Task: estimate the RPBE ΔSCF on r2SCAN+rVV10 geometries result for a surface Co atom (bonded to 6 Si, and to C and Al of the adsorbate; 0.1 Å below the adsorbate-free surface's top heavy atom) beside intact adsorbed AlMe3 on (111)-oriented CoSi2 with a bare surface ending in the atomic planes Si, Co, Si (areal coverage of 0.91 per square nanometer) (remark: its lab check passed, but had no case like this; its calibration, in a metal, may not carry over; at best metastable, as a reacted form is lower).
Answer: core-level Co 2p3/2 binding energy (from the Fermi level, calibrated to one measured line) 778.43 eV

Q: What does r2SCAN ΔSCF on r2SCAN+rVV10 geometries give for a surface Co atom (bonded to 9 Co, and to S of the adsorbate; 0.1 Å above the adsorbate-free surface's top heavy atom; one of 2 alike) beside intact adsorbed EtSH on clean Co(0001) (areal coverage of 1.19 per square nanometer) (remark: its lab check passed, but had no case like this; its calibration, in a metal, may not carry over; at best metastable, as a reacted form is lower; about the mean of a spin-split line)?
A: The core-level Co 2p3/2 binding energy (from the Fermi level, calibrated to one measured line) is 778.35 eV.